Task: estimate the hybrid DFT (HSE06) result for Se hopping along Si⁴⁺-O-Si⁴⁺ in amorphous SiO2, model B (across 1: Si-O-Si 114°) with charge -1.
Answer: E_f (relative to the atom in c-Si and the same-charge host) -0.83 eV, total-energy change for the migration step -1.20 eV and E_mig 0.25 eV

Q: What does HSE06 (VASP, on a learned potential's structure, repeats: 2x2x1, spin orbit: False) give for the Ga jump along Si⁰–Si³⁺–O at Si(110)/SiO2 (model E, entry 2, d_Si–Si = 2.30 Å, θ_Si–O–Si = 121°, q = +1)?
A: The E_f (relative to the atom in c-Si and the same-charge host) is -0.8 eV.